Computed values

r2SCAN+rVV10 predicts that a Cd(H2PO3)2·H2O(010) slab (P-1) (H termination above O, from the bulk band edges) has a CBM depth below vacuum of 2.38 eV.

DFT-HSE06 gives a Zn3(HPO4)(SeO3)2·H2O(1-10) slab (P-1) (O termination above a half layer of O, a half layer of Se, H, a half layer of O, ZnSe, O and O, from the bulk band edges) a CBM depth below vacuum of 2.54 eV.

DFT-HSE06 gives an orthorhombic PbBr2(100) slab (Br termination above Br and Pb, from the bulk band edges) a CBM depth below vacuum of 3.66 eV.

DFT-HSE06 gives an Ag3 F12 Sb1(001) slab (P-1) (F termination above F and F, from the bulk band edges) a CBM depth below vacuum of 8.11 eV.